Computed values

When Ag segregated at the Σ9 (114)[1-10] symmetric tilt grain boundary in bcc Mo (areal solute density 1/0.84 nm⁻²) is calculated with r²SCAN (remark: only its sign was checked against measurements), the Rice-Wang change in the work of separation per solute atom (negative if embrittling) (solute at its most stable site on either fracture surface) is -1.25 eV and the change in the work of separation per area (solute at its most stable site on either fracture surface) is -0.24 J/m².

We ran RPBE on Si segregated at the Σ5 (310)[001] symmetric tilt grain boundary in fcc Cu (areal solute density 1/0.81 nm⁻²) (remark: only its sign in r2SCAN was checked against measurements) and found that its Rice-Wang change in the work of separation per solute atom (negative if embrittling) (solute left where the cleavage finds it) is 0.11 eV.